{"formula": "tetragonal Cr2V5Mn", "sg": "I4/mmm", "xc": "r2SCAN+rVV10", "remark": "doubtful: a missing or small moment may come from starting with too little spin, or none", "density of states within about 0.2 eV of the Fermi level [states/eV per atom]": 1.054}
{"formula": "monoclinic ScLa5As6", "sg": "C2/m", "xc": "optB88-vdW", "remark": "doubtful: it includes the strain energy of another functional's geometry", "formation energy [eV per atom]": -1.56}